Simulation summary

AlMgGe (Pnma, No. 62) | r2SCAN | number of electrons in occupied 3p states per Al atom 2.2 | DOS-weighted average of E − E$_F$ over occupied Al 3p states -5.00 eV | number of electrons in occupied 4s states per Ge atom 1.5 | DOS-weighted average of E − E$_F$ over occupied Ge 4s states -8.96 eV | number of electrons in occupied 4p states per Ge atom 3.5 | DOS-weighted average of E − E$_F$ over occupied Ge 4p states -3.80 eV
vanadium(III) phosphate (VPO$_4$) (P6$_3$mc, No. 186) | r²SCAN+U | number of electrons in occupied 3d states per V atom 3.0 | DOS-weighted average of E − E$_{VBM}$ over occupied V 3d states -2.87 eV | number of electrons in occupied 3p states per P atom 1.0 | DOS-weighted average of E − E$_{VBM}$ over occupied P 3p states -7.10 eV | number of electrons in occupied 2p states per O atom 5.1 | DOS-weighted average of E − E$_{VBM}$ over occupied O 2p states -4.86 eV
MnBaO$_2$Se (Cmcm, No. 63) | r2SCAN | number of electrons in occupied 4p states per Se atom 4.9 | DOS-weighted average of E − E$_{VBM}$ over occupied Se 4p states -1.37 eV
SnPdRhLaSb (P4/nmm, No. 129) | r2SCAN | number of electrons in occupied 4d states per Pd atom 9.4 | DOS-weighted average of E − E$_F$ over occupied Pd 4d states -3.09 eV | number of electrons in occupied 5s states per Sn atom 1.3 | DOS-weighted average of E − E$_F$ over occupied Sn 5s states -7.86 eV | number of electrons in occupied 5p states per Sn atom 2.6 | DOS-weighted average of E − E$_F$ over occupied Sn 5p states -3.07 eV
Al$_3$IrLa (I4mm, No. 107) | r2SCAN | number of electrons in occupied 5d states per La atom 2.1 | DOS-weighted average of E − E$_F$ over occupied La 5d states -2.30 eV | number of electrons in occupied 4f states per La atom 0.2 | DOS-weighted average of E − E$_F$ over occupied La 4f states -1.62 eV | number of electrons in occupied 5d states per Ir atom 8.2 | DOS-weighted average of E − E$_F$ over occupied Ir 5d states -2.71 eV
Tl4Pu3TiS8 (R-3m) | r²SCAN+rVV10 | number of electrons in occupied 3d states per Ti atom 2.6 | DOS-weighted average of E − E$_{VBM}$ over occupied Ti 3d states -2.44 eV | number of electrons in occupied 3p states per S atom 4.5 | DOS-weighted average of E − E$_{VBM}$ over occupied S 3p states -3.33 eV
OsCrPbO$_6$ (P312, No. 149) | r2SCAN | number of electrons in occupied 5d states per Os atom 5.0 | DOS-weighted average of E − E$_{VBM}$ over occupied Os 5d states -5.63 eV | number of electrons in occupied 2p states per O atom 4.8 | DOS-weighted average of E − E$_{VBM}$ over occupied O 2p states -4.06 eV
ThRb$_5$O$_5$ (C2/m, No. 12) | r2SCAN | number of electrons in occupied 2p states per O atom 5.0 | DOS-weighted average of E − E$_F$ over occupied O 2p states -1.15 eV
Na$_2$LaCO$_7$P (P2$_1$/m, No. 11) | r2SCAN | number of electrons in occupied 3p states per P atom 1.0 | DOS-weighted average of E − E$_{VBM}$ over occupied P 3p states -5.41 eV | number of electrons in occupied 2p states per O atom 4.9 | DOS-weighted average of E − E$_{VBM}$ over occupied O 2p states -2.95 eV
Al$_8$AgY$_2$ (P4/mmm, No. 123) | r2SCAN | number of electrons in occupied 4d states per Y atom 2.7 | DOS-weighted average of E − E$_F$ over occupied Y 4d states -2.67 eV | number of electrons in occupied 4d states per Ag atom 9.6 | DOS-weighted average of E − E$_F$ over occupied Ag 4d states -7.02 eV | number of electrons in occupied 3p states per Al atom 2.1 | DOS-weighted average of E − E$_F$ over occupied Al 3p states -3.53 eV
Pu$_3$Cs$_3$SbSe$_8$ (R$\bar{3}$m, No. 166) | r²SCAN+rVV10 | number of electrons in occupied 5p states per Cs atom 6.0 | DOS-weighted average of E − E$_F$ over occupied Cs 5p states -9.07 eV | number of electrons in occupied 6d states per Pu atom 2.1 | number of electrons in occupied 5f states per Pu atom 5.2 | DOS-weighted average of E − E$_F$ over occupied Pu 5f states -1.25 eV | number of electrons in occupied 5s states per Sb atom 1.9
La5N4F (Immm) | r2SCAN | number of electrons in occupied 5d states per La atom 1.5 | DOS-weighted average of E − E$_F$ over occupied La 5d states -2.62 eV | number of electrons in occupied 4f states per La atom 0.2 | DOS-weighted average of E − E$_F$ over occupied La 4f states -2.49 eV | number of electrons in occupied 2p states per N atom 3.9 | DOS-weighted average of E − E$_F$ over occupied N 2p states -2.83 eV
RhCa$_4$Sr (Immm, No. 71) | r2SCAN | number of electrons in occupied 4d states per Rh atom 9.0 | DOS-weighted average of E − E$_F$ over occupied Rh 4d states -1.98 eV
C$_{16}$H$_{16}$F$_3$NO$_4$ (P$\bar{1}$, No. 2) | r²SCAN+rVV10 | number of electrons in occupied 2p states per N atom 3.1 | DOS-weighted average of E − E$_{VBM}$ over occupied N 2p states -5.84 eV | number of electrons in occupied 2p states per F atom 5.1 | DOS-weighted average of E − E$_{VBM}$ over occupied F 2p states -6.98 eV
GeVF$_4$ (Pmn2$_1$, No. 31) | r²SCAN+U | number of electrons in occupied 4s states per Ge atom 1.8 | DOS-weighted average of E − E$_{VBM}$ over occupied Ge 4s states -6.13 eV | number of electrons in occupied 4p states per Ge atom 0.9 | DOS-weighted average of E − E$_{VBM}$ over occupied Ge 4p states -6.31 eV | number of electrons in occupied 3d states per V atom 3.4 | DOS-weighted average of E − E$_{VBM}$ over occupied V 3d states -0.83 eV
Ni3Zn2 (Fdd2) | r2SCAN | number of electrons in occupied 3d states per Ni atom 9.0 | DOS-weighted average of E − E$_F$ over occupied Ni 3d states -1.68 eV | number of electrons in occupied 3d states per Zn atom 10 | DOS-weighted average of E − E$_F$ over occupied Zn 3d states -7.39 eV
SnZn$_5$Ni$_6$ (Cmmm, No. 65) | r2SCAN | number of electrons in occupied 3d states per Ni atom 9.0 | DOS-weighted average of E − E$_F$ over occupied Ni 3d states -1.93 eV | number of electrons in occupied 3d states per Zn atom 10 | DOS-weighted average of E − E$_F$ over occupied Zn 3d states -7.58 eV | number of electrons in occupied 5s states per Sn atom 1.5 | DOS-weighted average of E − E$_F$ over occupied Sn 5s states -8.82 eV
Bi$_3$Pd$_{12}$Cr (P4/mmm, No. 123) | r2SCAN | number of electrons in occupied 6p states per Bi atom 2.9 | DOS-weighted average of E − E$_F$ over occupied Bi 6p states -4.70 eV
Ba2ZrOSe3 (Immm) | r²SCAN+rVV10 | number of electrons in occupied 5p states per Ba atom 6.0 | DOS-weighted average of E − E$_{VBM}$ over occupied Ba 5p states -12.43 eV | number of electrons in occupied 4d states per Zr atom 2.2 | DOS-weighted average of E − E$_{VBM}$ over occupied Zr 4d states -3.07 eV | number of electrons in occupied 2p states per O atom 4.9 | DOS-weighted average of E − E$_{VBM}$ over occupied O 2p states -2.81 eV
BaPr2Sc2O7 (P42/mnm) | r2SCAN | number of electrons in occupied 5p states per Ba atom 5.9 | DOS-weighted average of E − E$_{VBM}$ over occupied Ba 5p states -10.64 eV | number of electrons in occupied 5d states per Pr atom 1.2 | DOS-weighted average of E − E$_{VBM}$ over occupied Pr 5d states -1.99 eV | number of electrons in occupied 3d states per Sc atom 1.2 | DOS-weighted average of E − E$_{VBM}$ over occupied Sc 3d states -2.12 eV
BiLa$_2$AsO$_6$ (Cmc2$_1$, No. 36) | r2SCAN | number of electrons in occupied 6p states per Bi atom 1.4 | DOS-weighted average of E − E$_{VBM}$ over occupied Bi 6p states -3.55 eV | number of electrons in occupied 4s states per As atom 1.3 | DOS-weighted average of E − E$_{VBM}$ over occupied As 4s states -7.19 eV | number of electrons in occupied 4p states per As atom 1.7 | DOS-weighted average of E − E$_{VBM}$ over occupied As 4p states -4.07 eV
Co$_9$GdSi$_4$ (I4/mcm, No. 140) | r2SCAN | number of electrons in occupied 5d states per Gd atom 2.3 | DOS-weighted average of E − E$_F$ over occupied Gd 5d states -3.04 eV | number of electrons in occupied 4f states per Gd atom 7.1 | DOS-weighted average of E − E$_F$ over occupied Gd 4f states -4.93 eV | number of electrons in occupied 3d states per Co atom 7.9 | DOS-weighted average of E − E$_F$ over occupied Co 3d states -2.41 eV
PbMgLi$_2$ (Fm$\bar{3}$m, No. 225) | r2SCAN | number of electrons in occupied 6s states per Pb atom 1.7 | DOS-weighted average of E − E$_F$ over occupied Pb 6s states -8.78 eV | number of electrons in occupied 6p states per Pb atom 4.1 | DOS-weighted average of E − E$_F$ over occupied Pb 6p states -2.13 eV
ZrInAuS$_3$ (Cmcm, No. 63) | r2SCAN | number of electrons in occupied 3p states per S atom 4.7 | DOS-weighted average of E − E$_{VBM}$ over occupied S 3p states -3.54 eV